First-principles data

| crystal | space group | system | method | remark | result |
|---|---|---|---|---|---|
| AuRhS2 | P63/mmc | - | SevenNet-0 (machine-learned potential) | - | heat of formation -0.35 eV per atom |
| CdPbSSe | P2/m | - | r2SCAN | - | mean atomic volume 24.9 Å3/atom |
| MnNi6Ga | P-6m2 | - | LDA | - | net spin moment 0.51 Bohr magnetons per atom |
| Lu3TiO | Pm-3m | - | r2SCAN | doubtful: the run may have ended in a false, metastable or unconverged electronic or spin state | near-Fermi-level density of states (DOS, window half-width ≈ 0.4 eV) 1.227 states/eV per atom; maximum local spin moment 0.001 Bohr magnetons |
| MgHg3Se4 | C2/m | - | GW (G0W0 from r2SCAN) | - | theoretical Eg 0.81 eV |
| AgF6Na2Tl | R3 | -2% biaxial strain in the (11-20) plane | B3LYP | - | theoretical Eg 3.09 eV |
| Cu4La3Pd4 | Immm | - | PBEsol | - | lowest zone-center optical phonon frequency (negative if imaginary) 35.93 cm⁻¹ |
| Ti2Co3Al3 | P4mm | - | PBEsol | - | heat of formation -0.42 eV per atom |
| Co4FeV3 | I4/mmm | - | PBEsol | - | mean atomic volume 10.9 Å3/atom |
| PdSn3 | Pmmn | +1% biaxial strain in the (001) plane | PBEsol | - | strain energy per atom 0.857 meV per atom; mean biaxial stress (tension positive) 0.633 GPa |
| As6Ca4Cu8GaGe | I-42m | - | PET-OMAD-S (machine-learned potential) | - | elastic stiffness coefficient c44 32.52 GPa; Hill-averaged Poisson ratio 0.316; polycrystalline longitudinal sound velocity 4.535 km/s; speed of sound (shear waves, polycrystal) 2.354 km/s; Debye characteristic temperature from elastic data 304.9 K |
| TiVFeCo | F-43m | +0.8% biaxial strain in the (001) plane | r2SCAN | doubtful | mean atomic volume 12.8 Å3/atom |